Simulation summary

tetragonal Sc5RhPd4 intermetallic (P4/mmm)
functional: SevenNet-0 (machine-learned potential)
lowest q = 0 optical phonon frequency ν_opt (minus sign if imaginary): 31.80 cm^-1

orthorhombic rubidium barium bromide RbBaBr3 (Pmmn)
functional: MACE-MPA-0 (machine-learned potential)
lowest q = 0 optical phonon frequency ν_opt (minus sign if imaginary): -25.13 cm^-1

orthorhombic titanium vanadium oxide Ti2VO4 (Fdd2)
functional: r2SCAN
remark: doubtful
lowest q = 0 optical phonon frequency ν_opt (minus sign if imaginary): 121.1 cm^-1

orthorhombic ZnCd4Se2Te3 (Imm2)
functional: PBEsol
lowest q = 0 optical phonon frequency ν_opt (minus sign if imaginary): 29.55 cm^-1

trigonal IrBaSbO6 (P312)
functional: MACE-MPA-0 (machine-learned potential)
lowest q = 0 optical phonon frequency ν_opt (minus sign if imaginary): 80.96 cm^-1

monoclinic Cd4MgSeTe4 (Cm)
functional: PET-MAD-S 1.6 (machine-learned potential)
lowest q = 0 optical phonon frequency ν_opt (minus sign if imaginary): 28.69 cm^-1

TiPtCuAl (F-43m)
functional: EAM (force field)
lowest q = 0 optical phonon frequency ν_opt (minus sign if imaginary): 120.6 cm^-1

monoclinic Sc5GeSe5 (C2/m)
functional: PBEsol
lowest q = 0 optical phonon frequency ν_opt (minus sign if imaginary): 76.21 cm^-1